DFT results

| Compound | Space group | Case | Method | Remark | Result |
|---|---|---|---|---|---|
| IrTa | #65 | - | r²SCAN | - | density of states within about 0.2 eV of the Fermi energy 0.699 states/eV per atom; Fermi velocity averaged over the Fermi surface 4.899 10⁵ m/s |
| Li2YScSe4 | P2/m | - | r²SCAN | - | ε∞ (isotropic average) 6.539; zero-frequency electronic refractive index (directional average) 2.557 |
| AgYTe2 | #19 | - | PET-OMat-S (machine-learned potential) | - | GH 16.16 GPa; Hill-averaged Young's modulus 42.46 GPa; Poisson's ratio (Hill) 0.314; polycrystalline longitudinal sound velocity 3.089 km/s; isotropic aggregate VS 1.609 km/s; Debye temperature from elastic wave velocities 172.4 K |
| SnAlCuTe4 | #82 | - | HSE | - | formation energy from the elements -0.37 eV/atom |
| Sb2SnSe5 | P1 | -1.6% biaxial strain in the (001) plane | HISS | - | computed band gap Eg 2.37 eV |
| Ga2SSe2 | #9 | - | GGA-PBEsol | - | atomic volume 23.6 Å^3/atom |
| CsLi2Sb | Fm-3m | - | GGA-PBEsol | - | atomic volume 27.1 Å^3/atom |
| B4AsP3 | Cm | - | optB86b-vdW | - | atomic volume 12.2 Å^3/atom |
| Li3Fr2I4Br | #12 | - | PET-MAD-S 1.6+D3(BJ) (machine-learned potential) | - | GH 7.83 GPa; Hill-averaged Young's modulus 19.95 GPa; highest Γ-point phonon frequency of the simulation cell 312.2 cm-1; E_mix (ref. Fr2Li3I5 and Fr2Li3Br5, both C2/m) -7.163 meV atom⁻¹; Poisson's ratio (Hill) 0.273; polycrystalline longitudinal sound velocity 2.304 km/s |
| W3RuO8 | #71 | - | HSE | - | formation energy from the elements -1.69 eV/atom |
| CaZnSbH | R-3m | - | DFT-LDA | - | effective mass of electrons 0.54 m0 |
| AlCdB4 | #71 | - | GGA-PBEsol | without LO-TO splitting | highest-frequency Γ mode without LO–TO splitting 837 cm-1 |
| t-hafnium oxide | - | +3% isotropic strain within the (110) plane | r²SCAN | - | perpendicular strain ε⊥ along the (110) normal -1.219 % |
| AgCuIn2S4 | I-42m | - | GGA-PBEsol | - | cell length a 5.644 Å; c-axis length 11.16 Å; calculated density 4.947 g/cm3; avg. NN distance rNN 2.354 Å |
| PbMgAsP | #24 | - | r2SCAN+D3(BJ) | doubtful: it includes the strain energy of another functional's geometry | formation energy from the elements -0.22 eV/atom |
| PtLi2K2O4 | #12 | [001] axis strained uniaxially by +0.5% | HSE | - | lowest zone-centre optic mode frequency (negative when imaginary) 85.60 cm-1 |
| Ag2Ti | #191 | - | BEEF-vdW | - | density of states within about 0.2 eV of the Fermi energy 0.974 states/eV per atom; Fermi velocity averaged over the Fermi surface 3.380 10⁵ m/s; GH 32.17 GPa; Hill-averaged Young's modulus 86.84 GPa; c11 158.7 GPa; c12 89.66 GPa |
| K2SrSnTe4 | I-42m | +1.5% uniaxial strain along [100] | r²SCAN | - | computed band gap Eg 1.32 eV |
| Al4HfTiO10 | Amm2 | - | HSE | - | formation energy from the elements -3.20 eV/atom |
| GaRh2BaAs | #107 | (100)-plane biaxial strain: +1%, cell clamped out of plane | SevenNet-0 (machine-learned potential) | - | lowest zone-centre optic mode frequency (negative when imaginary) 51.05 cm-1 |
| PtAgCu2 | Cmmm | - | OFR2 | - | atomic volume 13.6 Å^3/atom |
| Zn5S3TeSe | P1 | - | Stillinger-Weber (force field) | - | isotropic aggregate VS 2.707 km/s; Debye temperature from elastic wave velocities 320.7 K |
| Al2GaBAs4 | #156 | - | GGA-PBEsol | - | lowest zone-centre optic mode frequency (negative when imaginary) 52.19 cm-1 |
| Pb5SnC4Ge2 | #1 | - | BEEF-vdW | - | atomic volume 23.5 Å^3/atom |